Nb2WTaP4 (space group Amm2) (on the lattice of TaWMo2P4) was studied in GGA-PBEsol, where its mean density of states in a window of roughly ±0.2 eV centred on EF equals 0.290 states/eV per atom.